Computed values

cubic LaMnAl3 intermetallic (space group Pm-3m), neutral N at an interstitial site (N_i), 40-atom cell, chemical potentials of the pure elements
functional: DFT-r2SCAN
defect formation energy: -0.8 eV

hexagonal TaCo6Al intermetallic (space group P-6m2), neutral Ta-on-Co antisite defect (Ta_Co) (site 1 of 2), 24-atom cell, chemical potentials of the pure elements
functional: DFT-HSE06
remark: doubtful: it includes the strain energy of another functional's geometry
defect formation energy: 1.4 eV

rhombohedral scandium indium gallium nitride (ScInGa2N4) (space group R-3m), neutral Ga-on-In antisite defect (Ga_In), 32-atom cell, chemical potentials of the pure elements
functional: DFT-r2SCAN
defect formation energy: -0.5 eV

tetragonal TiMo2Al2 intermetallic (space group P4/mbm), neutral vacant Ti site (Vac_Ti), 30-atom cell, chemical potentials of the pure elements
functional: DFT-PBEsol
defect formation energy: 3.1 eV

PtPd5Ag4 (space group P4/mmm), neutral O interstitial, 40-atom cell, from the pure elements
functional: MACE-MPA-0 (machine-learned potential)
defect formation energy: 1.0 eV

trigonal magnesium cadmium zinc oxide (Mg3Cd2Zn3O8) (space group P3m1), neutral vacant O site (Vac_O) (site 6 of 8), 64-atom cell, chemical potentials of the pure elements
functional: DFT-HSE06
defect formation energy: 4.2 eV

tetragonal B4 H16 Li1 Y1 (space group P-42m), neutral vacant H site (Vac_H) (site 2 of 3), 44-atom cell, chemical potentials of the pure elements
functional: DFT-r2SCAN
remark: doubtful: it includes the strain energy of another functional's geometry
defect formation energy: 1.8 eV

monoclinic V2Ru3Ir3 intermetallic (space group Pm), neutral vanadium-on-Ru antisite defect (site 1 of 3), 32-atom cell, chemical potentials of the pure elements
functional: SCAN+rVV10
remark: doubtful: it includes the strain energy of another functional's geometry
defect formation energy: -0.7 eV